1. monoclinic ordered ScZrSe0.5S2.5 [Pm]: SCAN (remark: doubtful: it includes the strain energy of another functional's geometry) enthalpy of mixing ΔH_mix from the P-6c2 end members ScZrSe3 and ScZrS3 2.902 meV/atom
2. Sc2Zr2Se3S3 [Pm]: DFT-LDA (remark: doubtful: it includes the strain energy of another functional's geometry) enthalpy of mixing ΔH_mix from the P-6c2 end members ScZrSe3 and ScZrS3 2.612 meV/atom